First-principles data

formula, symmetry, functional, remark, result
Ir4SO3Cl4, No. 156, rVV10, -, harmonic mean of the directional hole effective masses 1.630 m₀; Hill-averaged shear modulus GH 24.26 GPa; Young's modulus E in the Hill approximation 63.03 GPa; C11 146.1 GPa; C12 40.17 GPa; C13 41.83 GPa
Pb3ZnS3Te, Pm, DFT-LDA, doubtful, harmonic mean of the directional hole effective masses 0.630 m₀
YSbO2F2, No. 115, TM, -, harmonic mean of the directional hole effective masses 1.062 m₀; median of the energy distribution of optical transitions 6.301 eV
PbCd4S3Se2, No. 12, r2SCAN meta-GGA, -, harmonic mean of the directional hole effective masses 0.404 m₀
Ba4SeTe3, No. 65, r2SCAN meta-GGA, -, harmonic mean of the directional hole effective masses 0.458 m₀
Ba2AgP, R-3m, DFT (PBEsol), -, harmonic mean of the directional hole effective masses 0.935 m₀; Hill-averaged shear modulus GH 12.45 GPa; Young's modulus E in the Hill approximation 31.87 GPa; C11 44.06 GPa; C12 14.46 GPa
YSeF, No. 186, DFT (PBEsol), -, harmonic mean of the directional hole effective masses 1.679 m₀; Hill-averaged shear modulus GH 28.36 GPa; Young's modulus E in the Hill approximation 75.59 GPa; C11 120.9 GPa; C12 52.88 GPa
Sr2Pb4Te5S, No. 12, DFT (PBEsol), -, harmonic mean of the directional hole effective masses 0.190 m₀; Hill-averaged shear modulus GH 22.81 GPa; Young's modulus E in the Hill approximation 58.16 GPa; νH 0.275; aggregate compressional wave velocity VP 3.232 km/s
TiSe2Cl2, No. 2, optB88-vdW, -, harmonic mean of the directional hole effective masses 1.655 m₀
CsRbZnSe, No. 216, TASK, -, harmonic mean of the directional hole effective masses 1.127 m₀
Rb2KTlBr4, P2/m, r2SCAN meta-GGA, doubtful: two programs disagree under PBEsol, harmonic mean of the directional hole effective masses 1.514 m₀
Cs2Al2As2S, No. 12, DFT-LDA, -, harmonic mean of the directional hole effective masses 0.478 m₀
Zn4S2SeTe, No. 82, DFT-LDA, -, harmonic mean of the directional hole effective masses 0.299 m₀; Hill-averaged shear modulus GH 32.57 GPa; Young's modulus E in the Hill approximation 85.10 GPa; C11 100.5 GPa; C12 59.08 GPa
LiHg2TlSe4, No. 121, HISS, -, harmonic mean of the directional hole effective masses 0.259 m₀
ScGaAl2N4, No. 156, SCAN, -, harmonic mean of the directional hole effective masses 0.842 m₀
TiSiO4, No. 26, DFT (PBEsol), -, harmonic mean of the directional hole effective masses 2.796 m₀; Hill-averaged shear modulus GH 40.33 GPa; Young's modulus E in the Hill approximation 81.74 GPa; νH 0.013; aggregate compressional wave velocity VP 5.391 km/s